First-principles data

orthorhombic ordered W0.5Mo0.5N (Pnnm), -0.8% equibiaxial strain in (001); GGA-PBE; maximum first-shell Mo–neighbour separation r_max 2.184 Å; out-of-plane strain normal to (001) 0.657 %